{"formula": "hexagonal TaB2 (tantalum diboride)", "sg": "P6/mmm, No. 191", "case": "Cl interstitial, minimum-energy position, CN = 1 (Cl–B), via dissociation of HCl into dissolved Cl and free H2", "xc": "r2SCAN", "remark": "not checked against measurements; the real crystal is probably full of vacancies, unlike this ideal one; the small cell strains the interstitial, raising its energy", "solution energy (without zero-point energy) [eV]": 12.17, "solution energy (with zero-point energy) [eV]": 12.21}
{"formula": "hexagonal ZrB2 (zirconium diboride)", "sg": "P6/mmm, No. 191", "case": "Mn substitutional on B", "xc": "r2SCAN", "remark": "not checked against measurements; may not be converged with the cell's size", "solution energy (against bulk Mn and bulk B) [eV]": 4.79}
{"formula": "hexagonal V2AlC (vanadium aluminum carbide)", "sg": "P6_3/mmc, No. 194", "case": "V_C–N complex, N uptake from NH3 with H2 evolution, at a site bordered by 6 V, counting the cost of creating the vacancy by moving one C to its elemental phase", "xc": "PBEsol on rescaled r2SCAN geometries", "remark": "not checked against measurements", "solution energy (without zero-point energy) [eV]": -0.22, "solution energy (with zero-point energy from r2SCAN) [eV]": -0.62}
{"formula": "TiAlN2", "sg": "I41/amd", "case": "interstitial Be, an ordered alloy", "xc": "RPBE on r2SCAN geometries", "remark": "not checked against measurements", "solution energy (against bulk Be) [eV]": 4.09}
{"formula": "amorphous silicon nitride with excess silicon and 13 at.% incorporated H (SiN:H, simulated as Si52N56H16)", "case": "one N2 molecule, most favorable site in one cell, center to nearest glass atom 2.09 Å before insertion, shortest contact after insertion 2.23 Å for N–H", "xc": "rev-vdW-DF2 on r2SCAN+rVV10 geometries", "remark": "not checked against measurements; the glass is a bond-switching model; for the intact gas, which may also react with the glass", "solution energy (from the free gas, negative if bound) [eV]": 0.35}
{"formula": "hexagonal MoP (molybdenum phosphide)", "sg": "P-6m2, No. 187", "case": "Mn substitutional on Mo, chemical potentials bounded by the elemental phases or spontaneous vacancy formation, competing compounds not considered", "xc": "RPBE on r2SCAN geometries", "remark": "not checked against measurements", "solution energy (Mo-rich, Mn from bulk Mn) [eV]": 0.83, "solution energy (P-rich, Mn from bulk Mn) [eV]": -0.43}
{"formula": "cubic CoSi2 (cobalt disilicide)", "sg": "Fm-3m, No. 225", "case": "vanadium substitutional on Co, chemical potentials bounded by the elemental phases or spontaneous vacancy formation, competing compounds not considered", "xc": "RPBE on r2SCAN geometries", "remark": "not checked against measurements", "solution energy (Co-rich, V from bulk V) [eV]": 2.12, "solution energy (Si-rich, V from bulk V) [eV]": 0.88}
{"formula": "Ni2Si", "sg": "Pnma", "case": "Br trapped at a vacancy of Ni, the lowest of the inequivalent Ni sites, Br next to 9 Ni and 1 Si, one Si atom moved from its own site to a site of Ni, including the vacancy's formation, Br taken from Br2 gas, removed Ni referred to the pure element", "xc": "r2SCAN+rVV10 on rescaled r2SCAN geometries", "remark": "not checked against measurements", "solution energy (without zero-point energy) [eV]": 5.62, "solution energy (with zero-point energy from r2SCAN) [eV]": 5.64}
{"formula": "additional titanium atom in the amorphous SiO2 matrix", "case": "charge state 0, averaged over the lowest-energy site in each cell", "xc": "HSE06 on r2SCAN geometries", "remark": "not checked against measurements; a learned potential made the glass", "solution energy (against a free Ti atom) [eV]": -2.95}
{"formula": "orthorhombic RhSi (rhodium silicide)", "sg": "Pnma, No. 62", "case": "V_Si–Cl complex, Cl coordination: 6 Rh + 2 Si, incl. E_f of the Si vacancy, μ_Cl from Cl2(g), μ_Si from elemental Si", "xc": "RPBE on rescaled r2SCAN geometries", "remark": "not checked against measurements", "solution energy (without zero-point energy) [eV]": 3.30, "solution energy (with zero-point energy from r2SCAN) [eV]": 3.32}
{"formula": "hexagonal AlNTi2", "sg": "P6_3/mmc, No. 194", "case": "Au substitutional on N", "xc": "PBEsol on r2SCAN geometries", "remark": "not checked against measurements", "solution energy (against bulk Au and N2) [eV]": 9.19}
{"formula": "ZrN", "sg": "Fm-3m", "case": "Br trapped at a vacancy of Zr, Br next to 6 N and 4 Zr, including the vacancy's formation, Br taken from Br2 gas, removed Zr referred to the pure element", "xc": "RPBE on rescaled r2SCAN geometries", "remark": "not checked against measurements", "solution energy (without zero-point energy) [eV]": 7.09, "solution energy (with zero-point energy from r2SCAN) [eV]": 7.12}
{"formula": "Ti2AlC", "sg": "P63/mmc", "case": "interstitial F, most stable site, F next to 3 Al and 2 Ti, F taken from HF with release of H2", "xc": "RPBE on rescaled r2SCAN geometries", "remark": "not checked against measurements", "solution energy (without zero-point energy) [eV]": 0.12, "solution energy (with zero-point energy from r2SCAN) [eV]": 0.05}
{"formula": "cubic AlSc", "sg": "Pm-3m, No. 221", "case": "K substitutional on Sc", "xc": "RPBE on r2SCAN geometries", "remark": "not checked against measurements; may not be converged with the cell's size", "solution energy (against bulk K and bulk Sc) [eV]": 3.06}
{"formula": "hexagonal NbSi2 (niobium disilicide)", "sg": "P6_222, No. 180", "case": "V_Si–C complex, C adjacent to 3 Si, including the cost of creating the vacancy, CH4 as C source with H2 as by-product, elemental reservoir for the removed Si", "xc": "r2SCAN", "remark": "not checked against measurements", "solution energy (without zero-point energy) [eV]": 4.69, "solution energy (with zero-point energy) [eV]": 4.12}
{"formula": "MoN", "sg": "Pnma", "case": "S trapped at a vacancy of N, S next to 6 Mo and 6 N, including the vacancy's formation, S taken from H2S with release of H2, removed N referred to the pure element", "xc": "RPBE on rescaled r2SCAN geometries", "remark": "not checked against measurements; the defect's cell may have distorted, which slightly raises its energy", "solution energy (without zero-point energy) [eV]": 2.02, "solution energy (with zero-point energy from r2SCAN) [eV]": 1.97}
{"formula": "BSG (Si30B8O72, B:Si = 4:15)", "case": "one H2O molecule, most favorable site in one cell, center to nearest glass atom 2.06 Å before insertion, shortest contact after insertion 1.70 Å for O–B", "xc": "PBE0-D3(BJ) on r2SCAN+rVV10 geometries", "remark": "not checked against measurements; the glass is a bond-switching model", "solution energy (from the free gas, negative if bound) [eV]": -0.52}
{"formula": "cubic TiC (titanium carbide)", "sg": "Fm-3m, No. 225", "case": "Cr substitutional on Ti", "xc": "optB86b-vdW on r2SCAN geometries", "remark": "not checked against measurements", "solution energy (against bulk Cr and bulk Ti) [eV]": 2.15}
{"formula": "additional beryllium atom in the amorphous Ta4N5 matrix", "case": "relaxation started from the biggest holes in the network, averaged over sites", "xc": "PBEsol on r2SCAN geometries", "remark": "not checked against measurements; a learned potential made the glass; an estimate, as the glass settled further at some sites", "solution energy (against bulk Be) [eV]": -0.60}
{"formula": "ZrSiO4 (amorphous)", "case": "one N2 molecule, most favorable site in one cell, center to nearest glass atom 2.61 Å before insertion, shortest contact after insertion 2.65 Å for N–O", "xc": "rev-vdW-DF2 on r2SCAN+rVV10 geometries", "remark": "not checked against measurements; a learned potential made the glass", "solution energy (from the free gas, negative if bound) [eV]": -0.09}
{"formula": "an extra Mo atom in amorphous SrTiO3", "case": "charge +5, Fermi level at mid-gap, mean over cells' lowest sites", "xc": "r2SCAN", "remark": "not checked against measurements; a learned potential made the glass", "solution energy (against bulk Mo) [eV]": -0.74, "solution energy (against a free Mo atom) [eV]": -6.35}
{"formula": "orthorhombic ZrSi2 (zirconium disilicide)", "sg": "Cmcm, No. 63", "case": "Na substitutional on Zr", "xc": "optB86b-vdW on r2SCAN geometries", "remark": "not checked against measurements", "solution energy (against bulk Na and bulk Zr) [eV]": 3.27}
{"formula": "trigonal Nb2N (diniobium nitride)", "sg": "P-31m, No. 162", "case": "Hf substitutional on Nb", "xc": "RPBE on r2SCAN geometries", "remark": "not checked against measurements", "solution energy (against bulk Hf and bulk Nb) [eV]": -0.52}
{"formula": "hexagonal Pd2Si (palladium silicide)", "sg": "P-62m, No. 189", "case": "La substitutional on Si, lowest-energy inequivalent site", "xc": "optB86b-vdW on r2SCAN geometries", "remark": "not checked against measurements", "solution energy (against bulk La and bulk Si) [eV]": 0.78}
{"formula": "orthorhombic IrSi (iridium monosilicide)", "sg": "Pnma, No. 62", "case": "Fe interstitial", "xc": "optB86b-vdW on r2SCAN geometries", "remark": "not checked against measurements", "solution energy (against bulk Fe) [eV]": 1.03}
{"formula": "trigonal W2C (ditungsten carbide)", "sg": "P-31m, No. 162", "case": "Fe interstitial", "xc": "r2SCAN", "remark": "not checked against measurements", "solution energy (against bulk Fe) [eV]": 3.58}
{"formula": "OsAl", "sg": "Pm-3m", "case": "Cd on Os's site", "xc": "optB86b-vdW on r2SCAN geometries", "remark": "not checked against measurements", "solution energy (against bulk Cd and bulk Os) [eV]": 1.05}
{"formula": "cubic Mo3Si (trimolybdenum silicide)", "sg": "Pm-3n, No. 223", "case": "Pt interstitial", "xc": "r2SCAN", "remark": "not checked against measurements; a lower, disordered structure isn't counted", "solution energy (against bulk Pt) [eV]": 5.81}
{"formula": "single Co interstitial in H-free a-SiOC containing 9% C", "case": "charge state 0, averaged over the lowest-energy site in each cell", "xc": "r2SCAN+rVV10 on r2SCAN geometries", "remark": "not checked against measurements; the glass is a bond-switching model", "solution energy (against bulk Co) [eV]": 2.26, "solution energy (against a free Co atom) [eV]": -2.63}
{"formula": "Ni2Al3", "sg": "P-3m1", "case": "W on Ni's site", "xc": "r2SCAN", "remark": "not checked against measurements", "solution energy (against bulk W and bulk Ni) [eV]": 3.93}
{"formula": "an extra Rh atom in amorphous Ta36Si14N50", "case": "relaxed from the largest voids, mean over sites", "xc": "RPBE on r2SCAN geometries", "remark": "not checked against measurements; a learned potential made the glass; the glass settled further at some sites; an estimate, as the glass settled further at some sites", "solution energy (against bulk Rh) [eV]": 0.13}
{"formula": "cubic Rh (rhodium)", "sg": "Fm-3m, No. 225", "case": "substitutional Be", "xc": "r2SCAN", "remark": "not checked against measurements", "solution energy (against bulk Be) [eV]": -0.40}